Computed values

Compound & Symmetry & Case & Method & Result \\
\hline
YNi3ZnAl & #10 & - & GGA-PBEsol & ΔE_f -0.50 eV atom⁻¹ \\
InNiSn & #216 & - & r²SCAN & mass density 8.253 g/cc; mean nearest-neighbour distance 2.673 Å; lattice parameter a 6.173 Å; mean bond length between the Sn site and its 4 nearest neighbours 2.673 Å \\
CaTaO3 & P4/mbm & - & r²SCAN & average volume per atom 12.3 Å³/atom \\
MgBeGe2As4 & #82 & on the lattice of MgBeSn2As4 & SOGGA11 & lowest q = 0 optical phonon frequency ν_opt (minus sign if imaginary) 66.87 cm⁻¹ \\